Simulation summary

formula & system & method & remark & result \\
\hline
oxygen vacancy near the a-Al$_{2}$O$_{3}$/a-InGa$_{3}$Zn$_{2}$O$_{8}$ interface & d = 0.3 Å from interface 1 into a-InGa$_{3}$Zn$_{2}$O$_{8}$, first shell 1 Al / 1 Ga / 1 Zn & HSE06 & one site in one model; a metastable level; the glass itself may hold the carrier; not converged with the cell's size; this method missed its lab check; includes rebonding & vertical level above valence band of amorphous InGa3Zn2O8 (charge +1 to 0) 3.36 eV; relaxation energy after the vertical transition (charge +1 to 0) 1.23 eV; vertical level above valence band of amorphous InGa3Zn2O8 (charge 0 to +1) 0.64 eV; relaxation energy after the vertical transition (charge 0 to +1) 1.49 eV; mass-weighted displacement ΔQ between the charge states (+1/0) 17.8 amu^½ Å \\
bond scission of adsorbed Al(CH$_{3}$)$_{2}$ClF that gives Al(CH$_{3}$)ClF* and CH$_{3}$* on the Al-terminated (110) surface of Al$_{3}$Ta & - & r²SCAN+rVV10//rev-vdW-DF2 & the same calculation in rev-vdW-DF2 missed its lab check & activation barrier from the adsorbed reactant 0.89 eV \\
HCO adsorbed on Al/Ni-terminated NiAl(110) & - & optB88-vdW//rev-vdW-DF2 & the same calculation in rev-vdW-DF2 missed its lab check & formation energy (against CH4(g), H2O(g) and H2(g)) 1.59 eV \\
In-Ga-Zn oxide (amorphous, 1:3:2 metal atomic ratio) & O atom (bonded to 2 Ga and 2 Zn; 2.77 Å from the defect) at an O vacancy holding one H (charge +1; as H on metal; the missing O was bonded to 1 In, 1 Ga and 1 Zn; nearest metals Zn at 1.7 Å, Ga at 2.0 Å, In at 2.6 Å, Ga at 3.1 Å and Ga at 3.2 Å) & LAK on r²SCAN geometries & such values missed their lab check; a learned potential made the glass & quadrupole coupling C_Q of ¹⁷O -2.00 MHz \\